Computed values

Formula & Space group & System & Theory & Remark & Energy of substitution [eV] \\
\hline
ilmenite NiTiO3 & R-3 & Pt substituting for Ni, 1 in 8 & HSE & not the ground state; doubtful: it includes the strain energy of another functional's geometry & 4.56 \\
Sn4S3Se3Te2 & Pm & As substituting for S (site 3 of 3), 1 in 6 & r2SCAN+D3(BJ) & - & 1.17 \\
Y2Sc3InN6 & P4mm & aluminum incorporated on the indium sublattice (AlIn), substituted fraction x = 1/4 & PET-OMat-S+D3(BJ) (machine-learned potential) & - & -2.05 \\
Ra2YOsO6 & Fm-3m & potassium incorporated on the radium sublattice (KRa), substituted fraction x = 1/8 & HSE & not the ground state; doubtful: it includes the strain energy of another functional's geometry & 3.66 \\
laitakarite (Bi4Se3) & - & carbon incorporated on the selenium sublattice (CSe) (3-fold site), substituted fraction x = 1/12 & MACE-MPA-0 (machine-learned potential) & doubtful: it includes the strain energy of another functional's geometry & 4.07 \\
GdNiAl4Ge2 & R-3m & silicon incorporated on the germanium sublattice (SiGe), substituted fraction x = 1/8 & SevenNet-l3i5 (machine-learned potential) & - & 0.24 \\
TaRh6Pt5 & Cmmm & gold incorporated on the platinum sublattice (AuPt) (site 2 of 3), substituted fraction x = 1/15 & r2SCAN+SOC & doubtful: it includes the strain energy of another functional's geometry & 0.81 \\
Mg2Ir5GaB2 & P4/mbm & Al substituting for Ga, 1 in 4 & HSE & doubtful: it includes the strain energy of another functional's geometry & -0.77 \\
Ti4Nb3VN8 & Cm & Mo substituting for Ti (site 3 of 4), 1 in 12 & HSE & doubtful: the cell isn't fully relaxed & 3.28 \\
Sn3GeSi12 & Cm & Ga substituting for Sn (next to 3 Si and 1 Sn), 1 in 9 & r²SCAN & - & -0.68 \\
SnSi5 & P3m1 & boron incorporated on the silicon sublattice (BSi) (site 1 of 10), substituted fraction x = 1/30 & r²SCAN & - & 0.08 \\
NaLaFeWO6 & P21 & Ca substituting for La, 1 in 4 & optB88-vdW & doubtful: it includes the strain energy of another functional's geometry & 1.03 \\
La3GaO6 & Cmc21 & H substituting for O (site 1 of 4), 1 in 24 & HSE & - & 5.37 \\
Cd5Zn3S8 & P3m1 & silver incorporated on the cadmium sublattice (AgCd) (site 2 of 5), substituted fraction x = 1/15 & HSE & doubtful: it includes the strain energy of another functional's geometry & 2.39 \\
chalcopyrite silver gallium sulfide & - & tantalum incorporated on the gallium sublattice (TaGa), substituted fraction x = 1/10 & r2SCAN-L & doubtful: it includes the strain energy of another functional's geometry & 1.48 \\
Sr5Ag3 & Fmmm & lanthanum incorporated on the strontium sublattice (LaSr) (4-fold site), substituted fraction x = 1/20 & HSE & - & 0.25 \\